Calculated properties

r²SCAN gives indium on the arsenic site near the HfO2/indium-terminated InAs(001) interface (1.1 Å into the InAs from interface 2, the lower cation-terminated (001) face of InAs against HfO2, at a site bonded to 4 In) (remark: one site in one model; one charge is only metastable; includes a wider rearrangement of the stack; not converged with the cell's size; its depth differs with its charge; the same calculation in HSE06 missed its lab check) a transition level above valence band of InAs (+2/+1) of 0.47 eV.